We ran PET-OMAD-S (machine-learned potential) on hcp Sn (remark: doubtful: it includes the strain energy of another functional's geometry) and found that its energy relative to the Pm-3m structure is -11.67 meV/atom. When Sr5Cd4Al in #123 is calculated with DFT-PBEsol, the volume is 31.1 Å³ per atom. We ran PET-OMat-S (machine-learned potential) on Ni2RuGe in #225 and found that its elastic constant C11 is 136.9 GPa, its elastic constant C12 is 231.9 GPa and its elastic constant C44 is 35.92 GPa. When rutile GeO2 (ε_biax = +0.8% in the (001) plane) is calculated with DFT-PBE, the calculated band gap is 1.98 eV. In the lab, unstrained GeO2 (rutile, P42/mnm) shows a band gap of 4.6 eV. When Pb5Si6 in C2/c (at 6 GPa) is calculated with DFT-PBEsol, the lattice constant a is 8.995 Å, the lattice constant b is 8.752 Å, the lattice constant c is 12.06 Å, the density is 8.502 g/cm³, the mean distance to the nearest neighbour is 2.591 Å and the mean distance from the Pb site to its first shell of neighbours is 3.016 Å. We ran DFT (LDA) on MgCoO2 in #47 and found that its largest spin moment on one atom is 2.215 μB. When ordered Al0.25In0.75P in #215 is calculated with DFT-PBE, the density is 4.135 g/cm³, the mean distance to the nearest neighbour is 2.469 Å, the lattice constant a is 5.837 Å and the mean distance from the P site to its 4 nearest neighbours is 2.530 Å. When Zr2CrN3 in #187 (under 4 GPa pressure) is calculated with DFT (LDA), the lattice constant a is 2.927 Å, the lattice constant c is 8.341 Å, the density is 7.416 g/cm³, the mean distance to the nearest neighbour is 2.148 Å and the mean distance from the Zr site to its 6 nearest neighbours is 2.257 Å.